With HSE06, we obtain for interstitial nitrogen (N$_{i}$) in amorphous aluminum-magnesium-oxygen (28.6 at.% Al, 14.3 at.% Mg and 57.1 at.% O) (avg. over sites) (remark: this method failed its lab check; a learned potential made the glass) a (0/+) CTL above the VBM of 2.23 eV, a (0/+) CTL below the CBM of 2.95 eV, a (-/0) CTL above the VBM of 2.48 eV, a (-/0) CTL below the CBM of 2.69 eV, a (2-/-) CTL above the VBM of 3.39 eV and a (2-/-) CTL below the CBM of 1.79 eV.
Calculations on a-Ga–As–S (30 at.% Ga, 5 at.% As and 65 at.% S) with r2SCAN+rVV10 (remark: a learned potential made the glass; this method failed its lab check; its conductivities tend to be low) yield an Allen–Feldman κ at 600 K of 0.258 W/(m K).